Computed values

Within SCAN, Mg2CdSe3 (Cc) (remark: doubtful: it includes the strain energy of another functional's geometry) is found to have a formation energy of -1.2 eV per atom.

Within MACE-MPA-0 (machine-learned potential), FePd4Pt4 (C2/m) is found to have a formation energy of -0.1 eV per atom.